Calculated properties

Formula  Symmetry  Theory  Remark  Result
Ga$_{3}$Pd$_{2}$Sc$_{3}$Si  P$\bar{6}$2m, hexagonal  PET-OMAD-S (machine-learned potential)  -  Hill shear modulus 47.92 GPa; Hill Young's modulus E$_{H}$ 124.6 GPa; elastic constant C$_{11}$ 182.3 GPa; elastic constant C$_{12}$ 65.69 GPa; elastic constant C$_{13}$ 81.67 GPa; elastic constant C$_{33}$ 124.4 GPa
Pb4Cd2S3Se3  C2/m  PBEsol  without LO-TO splitting  top zone-centre optical mode 212 1/cm
Zn$_{2}$Ba$_{2}$Sb$_{2}$O  P6$_{3}$/mmc, hexagonal  PBEsol  -  hole effective mass (harmonic mean over directions) 0.104 mₑ; Hill shear modulus 33.06 GPa; Hill Young's modulus E$_{H}$ 81.63 GPa; elastic constant C$_{11}$ 99.33 GPa; elastic constant C$_{12}$ 40.71 GPa
ReTiS$_{3}$Se  P3m1, trigonal  optB88-vdW  -  volume per atom 19 A^3/atom